Q: What does r2SCAN ΔSCF on r2SCAN+rVV10 geometries give for a C atom (in a molecule with no bond to the surface; bonded to 2 H and 2 C) of intact adsorbed Si(nPr)(OMe)3 on CH3-terminated amorphous SiO2 (4.1 Si-CH3 nm⁻²) (coverage 0.69 per nm²) (remark: not checked against measurements; one small patch, and a learned potential made the glass)?
A: The core-level C 1s binding-energy shift (relative to C bonded to 2 H and 2 C in gaseous Si(nPr)(OMe)3) is -0.99 eV, the initial-state part of the C 1s shift (relative to C bonded to 2 H and 2 C in gaseous Si(nPr)(OMe)3) is -0.29 eV and the final-state (screening) part of the C 1s shift (relative to C bonded to 2 H and 2 C in gaseous Si(nPr)(OMe)3) is -0.70 eV.